DFT results

1. Al₂SiTe [I-42d], gap: HSE06, wavelength: 1550, thickness: 500: an independent-particle absorption spectrum with spin-orbit coupling (r²SCAN, with HSE06's shift) theoretical absorption onset relative to the band gap with spin–orbit coupling 1.04 eV, real part of the complex refractive index at 1550 nm including spin-orbit effects 3.11, Δn (1550 nm, with SOC) 0.021
2. SnTl₂TeSe₄ [I4/mcm], gap: HSE06, wavelength: 589, thickness: 500: an independent-particle absorption spectrum with spin-orbit coupling (r²SCAN, with HSE06's shift) theoretical absorption onset relative to the band gap with spin–orbit coupling 0.07 eV, real part of the complex refractive index at 589 nm including spin-orbit effects 4.61, Δn (589 nm, with SOC) 1.333
3. Ga₂Sr₃O₆ [I4/mmm], gap: HSE06, wavelength: 589, thickness: 500: an independent-particle absorption spectrum with spin-orbit coupling (r²SCAN, with HSE06's shift) theoretical absorption onset relative to the band gap with spin–orbit coupling 0.69 eV, real part of the complex refractive index at 589 nm including spin-orbit effects 1.93, Δn (589 nm, with SOC) 0.052
4. SnAs₄O₁₂ [Pbcn], gap: HSE06, wavelength: 589, thickness: 500: an independent-particle absorption spectrum with spin-orbit coupling (r²SCAN, with HSE06's shift) theoretical absorption onset relative to the band gap with spin–orbit coupling 0.42 eV, real part of the complex refractive index at 589 nm including spin-orbit effects 1.78, Δn (589 nm, with SOC) 0.049